Task: estimate the DFT-r2SCAN result for the recoil ejection of OH from the surface of initially bare α-quartz SiO2(0001), closed by siloxane bridges, then modified (added HCl: 3.5 per nm²) (kick along the outward normal to the group OH as a whole, which has 1 O-Si bond to the surface and whose O lies 0.72 Å below the highest atom, 1.44 nm² cell at 0 K).
Answer: length of its O-Si bond to the surface (before the kick) 1.61 Å, O-H bond length within the group (before the kick) 0.96 Å, total Bader charge of the group (before the kick) -0.78 e, Bader charge of the kicked O (before the kick) -1.45 e and mean Bader charge of the Si bonded to it (before the kick) 3.23 e